Computed values

transition-state theory on r2SCAN+rVV10 (no better than guessing on published processes) gives the initial uptake of MoCl5 after the inhibitor 1-octanethiol (100 Pa; a layer with a one-molecule gap in each cell wherever it stays) on bare Mo(110) versus amorphous SiO2 with 4.1 OH per nm² (precursor at 10 Pa) (remark: this method missed its lab check on sticking probabilities; first steps on ideal surfaces, not a film's selectivity; one patch of a glass that a learned potential made; the limits are for a further step that takes 1 s or no time; the slab has a lower form; this approach missed its lab check on selectivity; uptake on Mo(110) is rough; uptake on SiO2 may be too low) a minimum log10 ratio of the uptake rate on Mo(110) to that on SiO2 at 250 °C of -0.3 and an upper limit of log10 of the uptake rate on Mo(110) over that on SiO2 at 250 °C of 1.0.